Simulation summary

At the LAK on r²SCAN geometries level, an O atom (bonded to 4 In; 3.88 Å from the defect) at an O vacancy with one H 2.8 Å away (charge -1; as H on metal; the missing O was bonded to 4 In; the metals nearest to the vacant site are In at 1.7 Å, In at 2.0 Å, In at 2.2 Å, In at 2.4 Å and Ga at 3.4 Å) in a-InGaZnO (In:Ga:Zn = 3:2:1) (remark: such values missed their lab check; a learned potential made the glass; it may ionize in a larger cell; metals trap two of the electrons, and in HSE06 such forms are almost never as stable as charge +1) shows a nuclear quadrupole coupling constant C_Q of ¹⁷O of 2.75 MHz.

At the HSE06 on r²SCAN geometries level, an O atom (bonded to 3 Ga; 2.59 Å from the defect) at interstitial H (charge -1; as H on metal; nearest metals Ga at 1.8 Å, In at 2.0 Å, In at 2.7 Å, Ga at 3.2 Å and In at 3.4 Å) in amorphous indium-gallium oxide (1:2 In:Ga) (remark: such values missed their lab check; a learned potential made the glass; usually not the lowest form at this charge) shows a nuclear quadrupole coupling constant C_Q of ¹⁷O of 4.62 MHz.

According to r2SCAN, an O atom (bonded to 4 Zn; 1.51 Å from the defect) at an O vacancy holding one H (charge +1; as H on metal; the missing O was bonded to 1 Ga and 3 Zn; nearest metals Zn at 1.9 Å, Ga at 2.0 Å, Zn at 2.0 Å, Zn at 2.4 Å and Zn at 3.1 Å) in amorphous Ga-Zn oxide (Ga:Zn = 1:5) (remark: such values missed their lab check; a learned potential made the glass) has a nuclear quadrupole coupling constant C_Q of ¹⁷O of -2.30 MHz and a quadrupolar asymmetry of 0.63.

At the r2SCAN level, an O atom (bonded to 4 In; 3.43 Å from the defect) at an O vacancy with one H 3.4 Å away (charge -1; as H on metal; the missing O was bonded to 3 In and 1 Zn; the metals nearest to the vacant site are In at 1.7 Å, In at 2.0 Å, In at 2.4 Å, In at 2.5 Å and Zn at 3.7 Å) in amorphous indium-zinc oxide (5:1 In:Zn) (remark: such values missed their lab check; a learned potential made the glass; the structure isn't a minimum in HSE06; it may ionize in a larger cell; metals trap two of the electrons, and in HSE06 such forms are almost never as stable as charge +1) shows a nuclear quadrupole coupling constant C_Q of ¹⁷O of 0.88 MHz and a quadrupolar asymmetry of 0.87.

At the r2SCAN level, an O atom (bonded to 2 Ga and 1 Zn at 1.84 to 2.05 Å) in amorphous gallium-zinc oxide (2:1 Ga:Zn) (defect-free, melt-quenched sample 3) (remark: such values missed their lab check; a learned potential made the glass) shows a nuclear quadrupole coupling constant C_Q of ¹⁷O of 6.39 MHz and a quadrupolar asymmetry of 0.48.

At the HSE06 on r²SCAN geometries level, an O atom (bonded to 2 Ga and 1 Zn; 1.77 Å from the defect) at interstitial H (charge -1; as a hydroxyl; nearest metals Zn at 2.4 Å, Ga at 2.6 Å, Zn at 2.6 Å, Ga at 2.6 Å and Zn at 3.0 Å) in amorphous Ga-Zn oxide (Ga:Zn = 1:2) (remark: such values missed their lab check; a learned potential made the glass; metals trap two of the electrons, and in HSE06 such forms are almost never as stable as charge +1) shows a nuclear quadrupole coupling constant C_Q of ¹⁷O of 4.36 MHz.

At the HSE06 on r²SCAN geometries level, an O atom (bonded to 3 Ga at 1.84 to 1.89 Å) in amorphous Ga-Zn oxide (Ga:Zn = 5:1) (defect-free, quenched sample 6) (remark: such values missed their lab check; a learned potential made the glass) shows a nuclear quadrupole coupling constant C_Q of ¹⁷O of 6.34 MHz.

At the LAK on r²SCAN geometries level, an O atom (bonded to 3 In and 1 Ga; to 2 In and 1 Ga without the defect; 3.06 Å from the defect) at an O vacancy (charge 0; the missing O was bonded to 2 In, 1 Ga and 1 Zn; nearest metals Ga at 1.4 Å, In at 2.0 Å, In at 2.2 Å, Zn at 2.6 Å and Ga at 3.2 Å) in a-InGaZnO (In:Ga:Zn = 3:1:1) (remark: such values missed their lab check; a learned potential made the glass; it may ionize in a larger cell) shows a nuclear quadrupole coupling constant C_Q of ¹⁷O of 3.04 MHz.

At the LAK on r²SCAN geometries level, an O atom (bonded to 1 In and 3 Ga; 3.14 Å from the defect) at an O vacancy holding one H (charge -1; as H on metal; the missing O was bonded to 2 In, 1 Ga and 1 Zn; nearest metals In at 1.8 Å, Zn at 1.9 Å, Ga at 2.3 Å, In at 2.6 Å and Zn at 3.0 Å) in amorphous InGaZnO4 (remark: such values missed their lab check; a learned potential made the glass; it may ionize in a larger cell; metals trap two of the electrons, and in HSE06 such forms are almost never as stable as charge +1) shows a nuclear quadrupole coupling constant C_Q of ¹⁷O of -2.81 MHz.

At the HSE06 on r²SCAN geometries level, an O atom (bonded to 2 Ga and 1 Zn; 3.13 Å from the defect) at interstitial H (charge +1; as a hydroxyl; nearest metals Ga at 2.4 Å, Zn at 2.6 Å, Ga at 2.7 Å, Zn at 2.9 Å and Ga at 3.1 Å) in amorphous gallium-zinc oxide (1:1 Ga:Zn) (remark: such values missed their lab check; a learned potential made the glass) shows a nuclear quadrupole coupling constant C_Q of ¹⁷O of 5.17 MHz.

At the LAK on r²SCAN geometries level, an O atom (bonded to 3 In and 1 Zn; 2.39 Å from the defect) at two interstitial H from a split H2 (charge 0; as one H on metal and a hydroxyl; the metals nearest to either H are In at 1.8 Å, In at 2.6 Å, In at 2.6 Å, In at 2.6 Å and In at 2.7 Å) in amorphous In-Ga-Zn oxide (In:Ga:Zn = 4:1:1) (remark: such values missed their lab check; a learned potential made the glass) shows a nuclear quadrupole coupling constant C_Q of ¹⁷O of 3.90 MHz.

According to HSE06 on r²SCAN geometries, an O atom (bonded to 3 In and 1 Zn; 3.57 Å from the defect) at interstitial H (charge -1; as a hydroxyl; nearest metals Zn at 2.4 Å, In at 2.5 Å, Zn at 2.6 Å, In at 2.8 Å and In at 3.1 Å) in amorphous indium-zinc oxide (2:1 In:Zn) (remark: such values missed their lab check; a learned potential made the glass; metals trap two of the electrons, and in HSE06 such forms are almost never as stable as charge +1; includes a lasting rearrangement of the glass; the sign means little, as η is near 1) has a nuclear quadrupole coupling constant C_Q of ¹⁷O of -2.63 MHz.

According to r2SCAN, an O atom (bonded to 3 Ga; 3.97 Å from the defect) at an O vacancy holding two H (charge +2; as one H on metal and a hydroxyl; the missing O was bonded to 3 Ga; nearest metals Ga at 1.8 Å, Ga at 1.8 Å, Ga at 2.3 Å, Ga at 2.9 Å and Ga at 3.3 Å) in amorphous Ga2O3 (remark: such values missed their lab check; a learned potential made the glass) has a nuclear quadrupole coupling constant C_Q of ¹⁷O of 6.11 MHz and a quadrupolar asymmetry of 0.44.

According to HSE06 on r²SCAN geometries, an O atom (bonded to 1 In and 2 Ga at 1.85 to 2.14 Å) in a-InGaZnO (In:Ga:Zn = 1:4:1) (defect-free, melt-quenched sample 5) (remark: such values missed their lab check; a learned potential made the glass) has a nuclear quadrupole coupling constant C_Q of ¹⁷O of 5.94 MHz.

According to r2SCAN, an O atom (bonded to 3 Ga; 2.43 Å from the defect) (the lower in coupling of 2 such) at an O vacancy (charge +2; the missing O was bonded to 1 In and 2 Ga; nearest metals Ga at 2.2 Å, Ga at 2.4 Å, Ga at 2.8 Å, Ga at 2.8 Å and In at 2.9 Å) in amorphous indium-gallium oxide (1:5 In:Ga) (remark: such values missed their lab check; a learned potential made the glass; the sign means little, as η is near 1) has a nuclear quadrupole coupling constant C_Q of ¹⁷O of -5.68 MHz and a quadrupolar asymmetry of 0.90.

According to r2SCAN, an O atom (bonded to 2 In and 1 Ga; 2.58 Å from the defect) at an O vacancy with one H 2.0 Å away (charge -1; as H on metal; the missing O was bonded to 1 In and 2 Ga; the metals nearest to the vacant site are In at 1.5 Å, Ga at 2.0 Å, Ga at 2.6 Å, Zn at 3.3 Å and Ga at 3.4 Å) in amorphous In-Ga-Zn oxide (In:Ga:Zn = 2:3:1) (remark: such values missed their lab check; a learned potential made the glass; it may ionize in a larger cell; metals trap two of the electrons, and in HSE06 such forms are almost never as stable as charge +1) has a nuclear quadrupole coupling constant C_Q of ¹⁷O of 5.07 MHz and a quadrupolar asymmetry of 0.19.

At the r2SCAN level, an O atom (bonded to 2 Ga and 1 Zn at 1.88 to 2.03 Å) in a-InGaZnO (In:Ga:Zn = 1:2:1) (defect-free, melt-quenched sample 5) (remark: such values missed their lab check; a learned potential made the glass) shows a nuclear quadrupole coupling constant C_Q of ¹⁷O of 3.89 MHz and a quadrupolar asymmetry of 0.26.

According to HSE06 on r²SCAN geometries, an O atom (bonded to 1 In, 1 Ga and 2 Zn at 1.87 to 2.15 Å) in amorphous In-Ga-Zn oxide (In:Ga:Zn = 1:3:6) (defect-free, quenched sample 8) (remark: such values missed their lab check; a learned potential made the glass) has a nuclear quadrupole coupling constant C_Q of ¹⁷O of 2.72 MHz.

According to r2SCAN, an O atom (bonded to 2 In and 2 Ga; to 3 In and 2 Ga without the defect; 3.27 Å from the defect) at an O vacancy holding two H (charge +2; as one H on metal and a hydroxyl; the missing O was bonded to 2 In and 2 Ga; nearest metals Ga at 1.8 Å, Ga at 1.9 Å, In at 2.7 Å, In at 3.2 Å and Ga at 3.5 Å) in amorphous In-Ga oxide (In:Ga = 2:1) (remark: such values missed their lab check; a learned potential made the glass; includes a lasting rearrangement of the glass) has a nuclear quadrupole coupling constant C_Q of ¹⁷O of 3.11 MHz and a quadrupolar asymmetry of 0.51.

According to HSE06 on r²SCAN geometries, an O atom (bonded to 3 In; 3.10 Å from the defect) at an O vacancy holding two H (charge 0; as two H on metals; the missing O was bonded to 3 In and 1 Ga; nearest metals In at 2.1 Å, Ga at 2.2 Å, In at 2.3 Å, In at 2.4 Å and In at 3.3 Å) in amorphous indium-gallium oxide (3:1 In:Ga) (remark: such values missed their lab check; a learned potential made the glass) has a nuclear quadrupole coupling constant C_Q of ¹⁷O of 5.20 MHz.

At the r2SCAN level, an O atom (of a hydroxyl; neighbours Zn at 1.97 Å (which has 4 O), Zn at 2.19 Å (5 O); H at 0.976 Å; 0.98 Å from the defect) at interstitial H (charge -1; as a hydroxyl; nearest metals Zn at 2.4 Å, Zn at 2.5 Å, Zn at 2.5 Å, Zn at 2.5 Å and In at 3.1 Å) in amorphous indium-zinc oxide (1:2 In:Zn) (remark: such values missed their lab check; a learned potential made the glass; it may ionize in a larger cell; metals trap two of the electrons, and in HSE06 such forms are almost never as stable as charge +1; includes a lasting rearrangement of the glass) shows a nuclear quadrupole coupling constant C_Q of ¹⁷O of -5.44 MHz and a quadrupolar asymmetry of 0.69.

At the r2SCAN level, an O atom (bonded to 4 In; 2.74 Å from the defect) at an O vacancy holding two H (charge +2; as one H on metal and a hydroxyl; the missing O was bonded to 4 In; nearest metals In at 2.0 Å, In at 2.3 Å, In at 2.4 Å, In at 2.9 Å and In at 4.0 Å) in amorphous In2O3 (remark: such values missed their lab check; a learned potential made the glass) shows a nuclear quadrupole coupling constant C_Q of ¹⁷O of 1.89 MHz and a quadrupolar asymmetry of 0.76.

At the r2SCAN level, an O atom (bonded to 2 In and 1 Ga; 3.89 Å from the defect) at interstitial H (charge +1; as a hydroxyl; nearest metals Zn at 2.3 Å, In at 2.6 Å, Ga at 2.8 Å, Zn at 2.9 Å and Ga at 2.9 Å) in amorphous In-Ga-Zn oxide (In:Ga:Zn = 1:3:2) (remark: such values missed their lab check; a learned potential made the glass; includes a lasting rearrangement of the glass) shows a nuclear quadrupole coupling constant C_Q of ¹⁷O of 5.58 MHz and a quadrupolar asymmetry of 0.13.

At the r2SCAN level, an O atom (bonded to 1 In and 2 Ga at 1.82 to 2.27 Å) in amorphous indium-gallium oxide (1:1 In:Ga) (defect-free, melt-quenched sample 6) (remark: such values missed their lab check; a learned potential made the glass) shows a nuclear quadrupole coupling constant C_Q of ¹⁷O of -3.96 MHz and a quadrupolar asymmetry of 0.86.